Simulation summary

crystal, symmetry, system, method, remark, E_surf [J m⁻²]
In5Te3, Cmcm, (001) surface, r²SCAN+rVV10, perhaps lowered by a distortion, 0.3
Ag2CdSiTeSe3, Cm, (111) surface, r²SCAN+rVV10, -, 0.4
Cu₁₃Ni₃ (010) surface, "Amm2, no. 38", no spin, r2SCAN, -, 1.7
Zn₂OSe (103) surface, "I4̄2d, no. 122", -, r2SCAN, -, 0.7
La3ZnO, Cmcm, (010) surface, r2SCAN, -, 0.8
Na₃TeF (100) surface, "Pm3̄m, no. 221", -, r2SCAN, -, 0.5
Ba3In2P4, C2/c, (001) surface, r2SCAN, -, 0.6
GaCuSeS (201̄) surface, "Cc, no. 9", -, r2SCAN, -, 0.5
GeTe₂ (101) surface, "I4̄2d, no. 122", -, r²SCAN+rVV10, -, 0.3
double perovskite WNiBa₂O₆ (100) surface, -, -, r²SCAN+U, -, 1.2
δ′-NbN (101̄1) surface, -, -, r2SCAN, -, 2.4
Pb2Te3, C2/c, (100) surface, r²SCAN+rVV10, -, 0.4
Sc5O6, C2/m, (10-1) surface, r2SCAN, -, 1.1
CuPdSbS3, P212121, (101) surface, r2SCAN, -, 0.4
LaMoO4, P21/c, (10-2) surface, r2SCAN, -, 0.5
ReNb₈ (310) surface, "I4/mmm, no. 139", -, r2SCAN, -, 2.6
InBaGeF (101) surface, "P4/nmm, no. 129", -, r2SCAN, -, 0.6
ordered CsTe₀.₅Se₁.₅ (100) surface, "P2₁/c, no. 14", -, r²SCAN+rVV10, -, 0.2
eta2-CuAl, C2/m, (40-1) surface, r2SCAN, -, 1.5
SrCeO3, Pnma, (010) surface, PBEsol, -, 0.9
OsSi₂ (211) surface, "Cmce, no. 64", -, r2SCAN, -, 2.1
In₂Ir₂Ac (112) surface, "P4/nmm, no. 129", -, r²SCAN+rVV10, -, 1.3
monoclinic FeGe (201) surface, -, -, r2SCAN, -, 1.3
Hf2ZrSnN, Cmcm, (010) surface, r2SCAN, -, 1.7
SrPd6Sn4, P-6m2, (11-22) surface, r²SCAN+rVV10, -, 1.2
MgBeSe2, I-42d, (103) surface, r²SCAN+rVV10, -, 0.8
Ag₅Mg₂Li₅ (301̄) surface, "C2/m, no. 12", -, r2SCAN, -, 0.8
In₃CdAsTe₄ (031̄) surface, "P1, no. 1", -, r2SCAN, -, 0.4
Rh₁₂Sr₂As₇ (123̄1) surface, "P6̄, no. 174", -, r2SCAN, -, 1.2
GaBe₂CuTe₄ (100) surface, "I4̄, no. 82", -, r2SCAN, -, 0.7
AlNi₆W (112) surface, "P4/mmm, no. 123", no spin, r2SCAN, -, 2.2
Ti₂MgO₄ (130) surface, "Cmcm, no. 63", -, r²SCAN+rVV10, -, 1.5